compound, system, theory, mean Mo–Cl bond distance [Å], mean Mo–O(hydroxo) distance [Å], average Mo–O_w bond distance [Å], number of hydrogen bonds donated to outer-sphere water molecules, H-bond count with outer waters (solute as acceptor)
aqueous [MoCl(OH)3(H2O)2], "octahedral, triplet", B3LYP-D4/C-PCM with 12 explicit outer waters, 2.420, 1.955, 2.200, 5, 5